GGA-PBEsol run on CsKLi2Te2 (P4mm) finished: highest zone-centre vibration of the computed cell = 333.2 cm⁻¹
MACE-MPA-0 (machine-learned potential) run on Sc2TiAlC (P4/mmm) finished: lowest optical phonon at the zone centre (negative if imaginary) = 139.3 cm⁻¹
GGA-PBEsol run on MgHg6Se5Te2 (R3m), -1.6% biaxial strain in the (0001) plane finished: energy relative to the unstrained cell = 3.881 meV/atom, mean in-plane stress, positive in tension = -1.295 GPa
PET-MAD-S 1.6 (machine-learned potential) run on PdPtCl6 (R-3) finished: bulk modulus = 45 GPa